Simulation summary

Calculations on Al(CH3) adsorbed on Al/Sc-terminated Al3Sc(111) precovered with 9.5 C per nm² (1.16 nm² cell) with rev-vdW-DF2 (remark: the surface itself rearranges; the layer rearranges into a higher form than its reference, and a lower one may exist; the layer has a lower arrangement that the search missed; may include a further rebuilding of the surface) yield a work function change upon adsorption, ΔΦ of -0.01 eV and a highest unscaled harmonic adsorbate frequency ω_max of 3019 cm⁻¹.
With r2SCAN+rVV10, we obtain for F₂(ads) on clean Ti(0001) (coverage 0.84 per nm², reacted: split into 2 × F (on Ti), 1 F-F bond opened) (remark: the slab's magnetism is unchecked; the slab's magnetism is probably much exaggerated) an adsorption-induced work function change of -0.04 eV and an absolute Hirshfeld spin moment of the adsorbate of 0.12 μ_B.
With r2SCAN+rVV10, we obtain for ZrCl₄(ads) on clean Al(111) (intact molecule, surface coverage 0.91 nm^-2) an adsorption-induced work function change of 0.84 eV.